DFT-r2SCAN gives Ca substituting for Y in Mg2YPd3 (P4/mmm) (1 in 4) a lattice constant a of 3.279 Å, a lattice constant c of 9.838 Å, a mean distance from the doped site to its 14 nearest neighbours of 3.137 Å and a change in volume per atom of -0.358 %.
DFT-r2SCAN gives the (101) face of La2NiGa10 (No. 139) (thickness t = 8.5 Å) a surface energy of 0.97 J/m².
DFT (LDA) gives Pt2Au19Cu14 (No. 1) (short dopant–dopant distance) a density of states within about 0.4 eV of the Fermi level of 0.297 states/eV per atom.
SevenNet-0+D3(BJ) (machine-learned potential) predicts that Sr2ZnPBi (No. 11) has a bulk modulus of 32 GPa.
DFT-r2SCAN gives W substituting for V (site 1 of 2) in TaNbV2O6 (R3) (1 in 8) a density of states within about 0.4 eV of the Fermi level of 0.295 states/eV per atom, a spin polarisation near the Fermi level of -10.16 %, a net spin moment of the cell of 15 μB and a largest spin moment on one atom of 2.166 μB.
DFT-r2SCAN gives NbAu4 (No. 87) a shear modulus (Hill average) of 23.87 GPa, a Young's modulus (Hill average) of 68.49 GPa, an elastic constant C11 of 204.8 GPa, an elastic constant C12 of 165.6 GPa, an elastic constant C13 of 155.3 GPa and an elastic constant C33 of 205.2 GPa.
HSEsol predicts that a neutral Sc vacancy (12-fold site) in Sc4PtIn3 (P4/mmm) (32-atom cell) has a density of states within about 0.4 eV of the Fermi level of 0.523 states/eV per atom.
DFT-r2SCAN predicts that the (311) face of L12 Pt3Sn (thickness t = 4.8 Å) has a surface energy of 1.49 J/m².